Calculated properties

compound; space group; functional; volume [Å³ per atom]
Na2Au2SeS5; #5; DFT-r2SCAN; 24.2
scandium palladium germanide (Sc5PdGe4); #123; PET-OMAD-S (machine-learned potential); 17.9